DFT results

rhombohedral Ca6 O17 P4 Ra1 [R-3m]; r2SCAN; bulk modulus K 99 GPa
orthorhombic C1 Fe2 Sc1 Si1 [Cmcm]; r2SCAN; bulk modulus K 154 GPa
orthorhombic Y-Mg-Pt compound YMg2Pt [Cmcm]; r2SCAN; bulk modulus K 73 GPa
rhombohedral HfZr3O (hafnium zirconium oxide) [R3]; r²SCAN+rVV10; bulk modulus K 135 GPa
Co5Os11 [P4/mmm]; r2SCAN; bulk modulus K 363 GPa
tetragonal B2 Ge4 Ni9 [I-42m]; r2SCAN; bulk modulus K 189 GPa
SrTi(BO3)2 [R-3]; r2SCAN; bulk modulus K 120 GPa
tetragonal Mn-Ga-Al compound MnGaAl2 [P42/mnm]; r2SCAN; bulk modulus K 93 GPa